First-principles data

Compound & Space group & Case & Theory & Computed minimum direct band gap [eV] & observed \\
\hline
zincblende CdS & No. 216 & +2% uniaxial strain along [001], other dimensions held & MGGAC & 2.046 & unstrained CdS (sphalerite, F-43m): band gap = 2.42 eV (298 K) \\